Calculated properties

compound	space group	case	theory	remark	result
Cd₃Mg₃S₂Se₄	P3m1	chlorine-for-sulfur substitution (Cl(S)) (next to 4 Mg), substitution level 1/8	PBEsol+D3(BJ)	doubtful	net spin moment of the cell 0.446 μB; largest spin moment on one atom 0.012 μB
Cl₂FrK	R-3m	-	r2SCAN+D3(BJ)	doubtful	hole mass (harmonic mean over directions) 1.561 m_e
AlCo₂Ir (110) surface	P4/mmm	7.4 Å slab	HSE06 hybrid DFT	doubtful: it includes the strain energy of another functional's geometry	surface energy -0.2 J/m2
CuNi₅ (110) surface	P4/mmm	6.9 Å slab	MEAM (force field)	-	surface energy 1.8 J/m2
KZrF5	Immm	(001) surface, 9.1 Å film	vdW-DF2	-	ionization energy 9.9 eV
Co₄CuTa	F-43m	lithium-for-copper substitution (Li(Cu)), substitution level 1/4	HSE06 hybrid DFT	-	density of states within about 0.4 eV of the Fermi level 0.355 states/eV per atom; spin polarisation near the Fermi level -4.32 %; net spin moment of the cell 25.02 μB; largest spin moment on one atom 1.998 μB
CdMg₂O₆Sn₃	P1	nitrogen-for-oxygen substitution (N(O)) (site 2 of 3), substitution level 1/12	r2SCAN+D3(BJ)	-	lattice constant a 5.454 Å; lattice constant b 5.389 Å; lattice constant c 7.824 Å; mean distance from the doped site to its 4 nearest neighbours 2.088 Å; change in volume per atom 0.617 %
As₂MgPd₄	P1	neutral native palladium interstitial (Pdᵢ), periodic cell with 28 atoms	GGA-PBEsol	-	density of states within about 0.4 eV of the Fermi level 0.361 states/eV per atom
B₂O₆U	C2/c	2D sheet, 2-layer stack	PBEsol+U+D4	doubtful: the result may have an error that comes from the set-up or the analysis	hole mass (harmonic mean over directions) 1.184 m_e
HgO₃V	P-1	2D sheet, 2-layer stack	HSE06+D3(BJ)	-	calculated smallest direct gap 3.111 eV; hole mass (harmonic mean over directions) 0.837 m_e
FeCoZn	I4mm	-	HSE06 hybrid DFT	-	calculated band gap 0.0 eV
ZrSiO4	I41/amd	As substituting for O, 1 in 32	MS0	-	net spin moment of the cell 1 μB; largest spin moment on one atom 0.388 μB
AsNi₅ (110) surface	C2/m	12.2 Å slab	LDA (VWN)	doubtful: it includes the strain energy of another functional's geometry	surface energy 2.0 J/m2
AgGa₂La₈	C2/m	-	PET-MAD-S 1.6 (machine-learned potential)	-	energy of formation -0.3 eV/atom
Ba₂IrNiZn₆ (10-10) surface	R-3m	7.6 Å slab	optB88-vdW	-	density of states within about 0.2 eV of the Fermi level 0.444 states/eV per atom
Al₃Cu₇ (100) surface	C2/m	12.8 Å slab	DFT-LDA	-	work function 4.4 eV